With DFT-r2SCAN, we obtain for Sc31GaO32(O2)16 (Cm) a density of 4.10 g/cm³, an energy above competing phases of 87 meV/atom and a cohesive energy of 6.31 eV/atom.

Calculations on Nb3O2Te4 (C2/m, No. 12) with r²SCAN+rVV10 (remark: the magnetic order is undecided) yield a largest atomic moment of 0.15 μB, a magnetisation of 0.00 T, a size of the spin polarisation at Fermi level of 0.00 % and a lead of parallel spins over the best other order of -1 meV per magnetic atom.